compound  space group  expt.  theory  result
SmNi₄In  F-43m  -  r²SCAN  V/N 14.5 A^3/atom
Tl₂HgTe₄  I-42d  -  r²SCAN+rVV10  net magnetization 0.00 μ_B/atom
KSbS₂  Cc  -  DD-r²SCANH with spin-orbit coupling  DD-r2SCANH minimum direct gap minus fundamental gap 0.02 eV
Cu₂HgI₄  I-42m  -  DD-r²SCANH with spin-orbit coupling  calculated band gap Eg 1.60 eV
UO₂(O₂)·4H₂O  C2/c  formation enthalpy -2394.8 kJ/mol for UO4(H2O)4 (single crystal, 298.15 K)  r²SCAN+rVV10  formation energy -1.50 eV atom⁻¹
Gd₈Mg₄Ni₇  Amm2  -  r²SCAN  density 7.21 g/cm3; energy above the lowest-energy combination of other phases 7 meV/atom; cohesive energy per atom 4.02 eV atom⁻¹; density of states at the Fermi level 0.71 per eV per atom
HfW₂C₃  P-3m1  -  r²SCAN  net magnetization 0.00 μ_B/atom
Sr2Nb5O9  P4/mmm  -  GGA-PBE  formation energy -2.54 eV atom⁻¹
LiCo₂SnO₆  C2/m  -  GGA-PBE  net magnetization 0.10 μ_B/atom
HoMgCu₂Zn₂  P-4m2  -  the learned potential PET-OMat, at its own relaxed structure and not DFT's  volume of the structure optimised with an ML potential alone 16.62 A^3/atom; E_form (relaxed and evaluated with an ML potential) -0.259 eV atom⁻¹; distance to the convex hull for the structure optimised solely with a machine-learnt potential 25 meV/atom
FeCrBr₄  Fdd2  -  a test of r²SCAN+U+rVV10's magnetic order (no splitting calculated)  average altermagnetic spin splitting (HSE06) 0.000 eV
ZrSiS₄  I-42m  -  HSE  calculated band gap Eg 1.97 eV
LiAsSe2  Cc  -  rev-vdW-DF2  formation energy -0.58 eV atom⁻¹
HgPSe3  P-31m  -  r²SCAN+rVV10  net magnetization 0.00 μ_B/atom
Li₂Pt  P6₃/mmc  -  r²SCAN  density 8.64 g/cm3; cohesive energy per atom 3.34 eV atom⁻¹; density of states at the Fermi level 0.123 per eV per atom
CoAsTe  P2₁3  -  r²SCAN+rVV10  net magnetization 0.00 μ_B/atom